With PET-OMat-S (machine-learned potential), we obtain for a (001)-oriented monoclinic Pt-Ag compound Pt4Ag surface (C2/m) (12.0 Å thick) a surface energy of 1.92 J/m2. Calculations on the (11-20) surface of In3Ga2PSb4 (R3m) (6.6 Å film) with PBEsol yield a surface energy of 0.43 J/m2. With PET-MAD-S 1.6 (machine-learned potential), we obtain for a (100)-oriented tetragonal Ba-Pt-Al compound BaPt4Al4 surface (I4/m) (8.7 Å thick) a surface energy of 1.38 J/m2. Calculations on the (11-20) facet of trigonal TaTi2O6 (tantalum titanium oxide) (P-31m) (5.0 Å thick) with SevenNet-0 (machine-learned potential) yield a surface energy of 0.77 J/m2. Calculations on a (110)-oriented tetragonal Ti-W-Co compound Ti4WCo3 surface (P4/mmm) (4.3 Å thick) with r²SCAN+rVV10 yield a surface energy of 2.42 J/m2. With HSE06, we obtain for a (0001)-oriented hexagonal V-Sn compound VSn2 surface (P6222) (4.9 Å thick) (remark: doubtful: it includes the strain energy of another functional's geometry) a surface energy of 0.47 J/m2. With HSE06, we obtain for the (110) surface of Ti3Ni2 (P4/mmm) (8.4 Å film) (remark: doubtful: it includes the strain energy of another functional's geometry) a surface energy of 1.56 J/m2. Calculations on a (001)-oriented tetragonal Zr-Bi compound ZrBi surface (P4/nmm) (18.8 Å thick) with PET-OMAD-S (machine-learned potential) yield a surface energy of 0.29 J/m2.